Simulation summary

At the DFT-PBEsol level, the band of the scissor of BH2 bonded to two Si (one mode per cell) at the reacting site after the step B2H6(g) → BH3* + BH3(g) (at the two atoms of one dimer (bare Si and bare Si)) on otherwise H-covered Si0.25Ge0.75(001)-2×1 (2.5 nm² cell) (remark: the product may have lower forms) shows a harmonic frequency of 1002 cm-1. At the rev-vdW-DF2 level, the band of the free N-H stretch of hydrogen-bonded NH2 bonded to Si (the lower in wavenumber of 2 such; one mode per cell) at the reacting site after the step N-HfCl(NH2)2* + NH3 → N-Hf(NH2)3* + HCl (earlier: HfCl4 binds at N-H and loses Cl as HCl, then NH3 replaces the grafted group's Cl with NH2, releasing HCl (twice)) on β-Si₃N₄(0001) with NH₂ and NH coverages of 6.0 and 6.0 nm⁻² (slab model with a cell area of 1.5 nm²) (remark: such values missed their lab check in r2SCAN+rVV10; the product may have lower forms) shows a harmonic frequency of 3412 cm-1.